First-principles data

low-density non-crystalline InGaZnO<sub>4</sub> (mass density 5.24 g/cm³), O atom (bonded to 1 In, 1 Ga and 2 Zn; 2.54 Å from the defect) at an O vacancy holding two H (charge +2; as one H on metal and a hydroxyl; the missing O was bonded to 2 Ga and 1 Zn; nearest metals Ga at 1.8 Å, Zn at 2.0 Å, Ga at 2.7 Å, Zn at 3.1 Å and Zn at 3.6 Å) by r2SCAN (remark: such values missed their lab check; a learned potential made the glass) -> ¹⁷O quadrupolar coupling constant C_Q 1.11 MHz, electric field gradient asymmetry parameter 0.60